Computed values

## the aqueous equilibrium [Cu(C2H8N2)(H2O)]⁺ + C2H8N2 ⇌ [Cu(C2H8N2)2]⁺ + H2O, ligand, in any protonation state: ethylenediamine
ωB97M-V/SMD//B3LYP-D4 with 12 explicit outer waters results
remark: this method missed its lab check; the method's mean absolute error on like measurements is 1.8 log units; a structure keeps a stray imaginary mode
log10 of the binding constant at 25 °C: 7.1
standard Gibbs energy of reaction at 25 °C: -40.6 kJ/mol

## the aqueous equilibrium [RhCl4(H2O)2]⁻ + Cl⁻ ⇌ [RhCl5(H2O)]²⁻ + H2O
ωB97M-V/SMD//B3LYP-D4 with no outer waters results
remark: this method missed its lab check; the method's mean absolute error on like measurements is 8.1 log units
log10 of the binding constant at 25 °C: 2.8
standard Gibbs energy of reaction at 25 °C: -16.1 kJ/mol